Calculated properties

We ran GGA-PBEsol on TiSiN2O [Cc, No. 9] ((010) in-plane biaxial strain of +2.4%) and found that its energy difference ΔE with respect to the unstrained lattice is 8.678 meV atom⁻¹ and its mean in-plane stress σ∥ (positive = tensile) is 4.453 GPa.

When h-boron nitride (+1.6% strain applied along the [11-20] axis) is calculated with rev-vdW-DF2, the energy difference ΔE with respect to the unstrained lattice is 5.722 meV atom⁻¹ and the σ_uniaxial (tensile > 0) is 12.92 GPa.

We ran r²SCAN on pyrochlore yttrium pyrogermanate (-1.2% strain applied along the [111] axis) and found that its energy difference ΔE with respect to the unstrained lattice is 1.636 meV atom⁻¹ and its σ_uniaxial (tensile > 0) is -3.751 GPa.

We ran PET-OMAD-S (machine-learned potential) on HfSnO4 [Cmmm, No. 65] ([100] axis strained by +2.4%, remaining dimensions unchanged) and found that its energy difference ΔE with respect to the unstrained lattice is 8.113 meV atom⁻¹ and its σ_uniaxial (tensile > 0) is 8.499 GPa.

We ran PET-OMat-S (machine-learned potential) on InGa5P3As3 [Cm, No. 8] ((001) in-plane biaxial strain of -1.5%) and found that its energy difference ΔE with respect to the unstrained lattice is 4.088 meV atom⁻¹ and its mean in-plane stress σ∥ (positive = tensile) is -1.932 GPa.

We ran PET-OMat-S (machine-learned potential) on CdZn2S3 [I-4m2] (+1% biaxial strain in the (001) plane) and found that its energy difference ΔE with respect to the unstrained lattice is 0.979 meV atom⁻¹ and its mean in-plane stress σ∥ (positive = tensile) is 0.705 GPa.

When willemite-II Si3N4 [I-43d] (+2.4% uniaxial strain along [001], other dimensions held) is calculated with PET-MAD-S 1.6+D3(BJ) (machine-learned potential), the energy difference ΔE with respect to the unstrained lattice is 6.296 meV atom⁻¹ and the σ_uniaxial (tensile > 0) is 8.884 GPa.

We ran SevenNet-0+D3(BJ) (machine-learned potential) on In6AlPAs6 [Cm, No. 8] ((010) in-plane biaxial strain of -1%) and found that its energy difference ΔE with respect to the unstrained lattice is 1.414 meV atom⁻¹ and its mean in-plane stress σ∥ (positive = tensile) is -0.843 GPa.

When In2AlN3 [Cmc21] (+2% biaxial strain in the (001) plane) is calculated with GGA-PBE, the energy difference ΔE with respect to the unstrained lattice is 9.271 meV atom⁻¹ and the mean in-plane stress σ∥ (positive = tensile) is 5.376 GPa.

We ran GGA-PBE on boron subphosphide [R-3m, No. 166] (+1% strain applied along the [0001] axis) and found that its energy difference ΔE with respect to the unstrained lattice is 1.014 meV atom⁻¹ and its σ_uniaxial (tensile > 0) is 3.816 GPa.

When aluminum arsenide ((110) in-plane biaxial strain of -4.5%) is calculated with GGA-PBE, the energy difference ΔE with respect to the unstrained lattice is 43.81 meV atom⁻¹ and the mean in-plane stress σ∥ (positive = tensile) is -6.750 GPa.

We ran PET-MAD-S 1.6 (machine-learned potential) on MgScS2I [I-4m2] (-0.75% biaxial strain in the (001) plane) and found that its energy difference ΔE with respect to the unstrained lattice is 0.553 meV atom⁻¹ and its mean in-plane stress σ∥ (positive = tensile) is -0.452 GPa.

When LiBiO2 [P4mm, No. 99] (+4.5% equibiaxial strain in (100), other strain components zero) is calculated with vdW-DF2, the energy difference ΔE with respect to the unstrained lattice is 11.39 meV atom⁻¹ and the mean in-plane stress σ∥ (positive = tensile) is 2.389 GPa.

We ran PET-OMAD-S (machine-learned potential) on Ta3Nb2N5 [Amm2, No. 38] ((001) in-plane biaxial strain of +1%) and found that its energy difference ΔE with respect to the unstrained lattice is 4.225 meV atom⁻¹ and its mean in-plane stress σ∥ (positive = tensile) is 6.406 GPa.

When ScCuOTe [Pmm2, No. 25] ((001) in-plane biaxial strain of +3%) is calculated with GGA-PBEsol, the energy difference ΔE with respect to the unstrained lattice is 18.92 meV atom⁻¹ and the mean in-plane stress σ∥ (positive = tensile) is 5.600 GPa.

When Ag3Ni2In [P-6m2, No. 187] ((0001) in-plane biaxial strain of +1%) is calculated with SevenNet-l3i5 (machine-learned potential), the energy difference ΔE with respect to the unstrained lattice is 1.357 meV atom⁻¹ and the mean in-plane stress σ∥ (positive = tensile) is 1.260 GPa.